PBEsol gives oxygen-site chlorine in β-gallium oxide (C2/m) (threefold-coordinated O site with two octahedral Ga neighbors, +1 charge state) a minimum chlorine–gallium separation r$_{min}$ of 2.28 Å, a k$_{stretch}$(Cl–Ga) for the nearest Ga of 5.0 eV/Å², a d(Cl–Ga) for the 2nd–3rd nearest Ga atoms of 2.38 Å and a radial force constant k$_r$ between Cl and each of the 2nd to 3rd closest neighbouring Ga atoms of 3.1 eV/Å². r²SCAN predicts that Cl on As's site in zinc-blende GaAs (F-43m) (neutral, Cl relaxed off the site) has a chlorine–gallium separation (2 closest Ga atoms neighbouring Cl or its initial position) of 2.41 Å and a chlorine–gallium separation for the 3rd to 4th closest Ga atoms in the combined coordination environment of Cl and its starting site of 2.97 Å.